First-principles data

harmonic phonons in HSE06 (as a correction to r²SCAN's) predicts that HfB2O5 in P21/c has a minimum Γ-point optical mode frequency with the HSE06 hybrid functional (imaginary modes negative) of 113 cm⁻¹, an ω_max(Γ) (HSE06, no LO-TO splitting) of 1175 cm⁻¹, a phonon ω_min over cell-doubling q (HSE06, < 0 if imaginary) of 75 cm⁻¹, a largest imaginary phonon frequency (HSE06, given as negative, 0 if none) of 0 cm⁻¹, a phonon ω_max (HSE06) of 1337 cm⁻¹ and a HSE06 mean phonon frequency ⟨ω⟩ of 609 cm⁻¹.